Computed values

compound, space group, system, functional, remark, ω_max(Γ) [cm^-1]
NbTaC2, P-6m2, -, LDA, without LO-TO splitting, 708
NbVO5, Cm, "+1.6% biaxial strain in the (001) plane, other dimensions held", PBEsol, without LO-TO splitting, 951